Crystal  Space group  Theory  Remark  Result
RbLuO2 (10-14)/WSe2 (0001) junction, coincidence cell 2  -  r2SCAN+rVV10  -  ideal work of separation 0.356 J/m²; shortest interatomic distance across the interface 3.36 Å; interface dipole Δ -0.694 eV
BaNbO3 (111)/PrH2 (111) junction  -  r2SCAN+rVV10  -  ideal work of separation 1.39 J/m²; shortest interatomic distance across the interface 1.88 Å; contact potential Vc 1.17 eV
Sc5Si3 (0001)/Ca (111) junction  -  r2SCAN+rVV10  -  ideal work of separation 1.68 J/m²; shortest interatomic distance across the interface 2.97 Å; contact potential Vc 1.09 eV
Bi2TeS2  No. 160  r2SCAN+D4  -  shear modulus G 19 GPa; Young's modulus 47 GPa
LiAlGe (110) on a monoclinic Ga2O3 (100) substrate  -  r2SCAN+rVV10 with HSE06 band edges  -  ΔEv (film relative to the substrate) 4.37 eV; ΔEc (film relative to the substrate) 0.523 eV
BaI2 (100)/MoO3 (100) junction  -  r2SCAN+rVV10  -  ideal work of separation 0.173 J/m²; shortest interatomic distance across the interface 3.06 Å; interface dipole Δ 0.104 eV
Zr5Si3 (0001)/AgScSe2 (0001) junction  -  r2SCAN+rVV10  -  shortest interatomic distance across the interface 2.53 Å; interface dipole Δ -0.599 eV
Pm-3m Fe4N(100) on Pnma Ba3GeO(010)  -  r2SCAN+rVV10  this method failed a lab check: work of separation  ideal work of separation 1.29 J/m²
Ru (0001) contact to RbNdS2 (10-14)  -  r2SCAN+rVV10 with HSE06 band edges  this method failed a lab check: a barrier's change between two metals on one substrate; 4f levels left out  ΦBn 0.327 eV; ΦBp 2.75 eV
InBi (102)/Bi2MgO6 (101) junction, coincidence cell 2  -  r2SCAN+rVV10  -  shortest interatomic distance across the interface 2.02 Å; interface dipole Δ -1.92 eV
CaC2S2O6F6  R-3  r2SCAN+rVV10  -  calculated band gap 7.31 eV
Nb3Au (111)/SrS2 (100) junction  -  r2SCAN+rVV10  this method failed a lab check: work of separation  ideal work of separation 3.49 J/m²